With RPBE//rev-vdW-DF2, we obtain for atomic H adsorbed on Ru(10-15) precovered with 8.9 H per nm² (1.69 nm² cell) (remark: the same calculation in rev-vdW-DF2 missed its lab check on clean surfaces; the clean surface's cell may differ in width) a change in adsorption energy from the clean surface (positive if weaker) of 0.21 eV.